We ran r2SCAN+rVV10 on a Na adatom on Au(111) and found that its d(ad–Au), shortest, most stable site is 2.93 Å, its elevation above the unadsorbed surface's outermost atom at the energetically lowest site is 2.39 Å, its Bader charge at the preferred adsorption site is 0.86 e, its magnitude of the adatom's Hirshfeld magnetic moment (spin only) at the lowest-energy site is 0.00 μB and its energy cost of moving from the fcc to the hcp hollow is -0.003 eV.